Computed values

## amorphous In-Zn oxide (In:Zn = 1:3), O atom (of a hydroxyl; neighbours Zn at 2.02 Å (which has 4 O), In at 2.23 Å (6 O), In at 2.50 Å (6 O); H at 0.993 Å; 0.99 Å from the defect) at interstitial H (charge +1; as a hydroxyl; nearest metals Zn at 2.1 Å, Zn at 2.4 Å, In at 2.6 Å, In at 2.7 Å and Zn at 2.7 Å), 1 eV broadening, energy scale calibrated to ZnO's measured peak
r²SCAN with half a core hole results
remark: such values missed their lab check; a learned potential made the glass; includes a lasting rearrangement of the glass
onset of the O K-edge absorption (where the cross-section reaches 0.25 Mb): 532.81 eV
centroid of the O K-edge absorption (over 528 to 548 eV): 539.90 eV
peak energy of the O K-edge absorption (1st of 3 peaks): 534.6 eV
peak energy of the O K-edge absorption (2nd of 3 peaks): 540.4 eV
peak energy of the O K-edge absorption (3rd of 3 peaks): 542.8 eV